Simulation summary

Formula	Symmetry	Functional	Result
Ca2TiIr4Ge3	P-4m2	r2SCAN	density of states at the Fermi energy including spin-orbit interaction 0.46 per eV per atom
ScPt5As	P4/mmm	r2SCAN	density of states at the Fermi energy including spin-orbit interaction 0.16 per eV per atom
CeRu4Sn6	I-42m	r2SCAN	density of states at the Fermi energy including spin-orbit interaction 0.44 per eV per atom
Ir2TiIn	I4/mmm	r2SCAN	density of states at the Fermi energy including spin-orbit interaction 0.28 per eV per atom
Nd10Au3As8O10	I4/m	r2SCAN	density of states at the Fermi energy including spin-orbit interaction 0.05 per eV per atom
Y2SnSe	R-3m	r2SCAN+rVV10	density of states at the Fermi energy including spin-orbit interaction 0.25 per eV per atom
YPt2ZnAl	I-4m2	r2SCAN	density of states at the Fermi energy including spin-orbit interaction 0.43 per eV per atom; atomization energy per atom with SOC 4.91 eV per atom
Sc2HfZrO	P4/mmm	r2SCAN	density of states at the Fermi energy including spin-orbit interaction 0.85 per eV per atom; atomization energy per atom with SOC 5.69 eV per atom
Y3Sb2Te	P-3m1	r2SCAN+rVV10	density of states at the Fermi energy including spin-orbit interaction 0.28 per eV per atom
CdBiSb	P1	r2SCAN+rVV10	density of states at the Fermi energy including spin-orbit interaction 0.43 per eV per atom
La8In2Bi	C2/m	r2SCAN	density of states at the Fermi energy including spin-orbit interaction 1.09 per eV per atom
HfZr5In3	P63/mcm	r2SCAN	density of states at the Fermi energy including spin-orbit interaction 1.05 per eV per atom
Ca2LaInTe4	P2/m	r2SCAN+rVV10	density of states at the Fermi energy including spin-orbit interaction 0.04 per eV per atom
La6InBi2Te3	C2/m	r2SCAN+rVV10	density of states at the Fermi energy including spin-orbit interaction 0.37 per eV per atom
Sr2CrPt4Ge3	P-4m2	r2SCAN	density of states at the Fermi energy including spin-orbit interaction 0.48 per eV per atom
Hf4N	Pm-3m	r2SCAN	density of states at the Fermi energy including spin-orbit interaction 0.87 per eV per atom; atomization energy per atom with SOC 6.54 eV per atom